Computed values

At the r2SCAN meta-GGA level, a neutral In vacancy (site 2 of 3) in In6P2As3Sb [P-4m2] (24-atom cell) shows a mean outward shift of the defect site's first shell of neighbours of -0.499 Å and a largest shift of a host atom of 1.092 Å.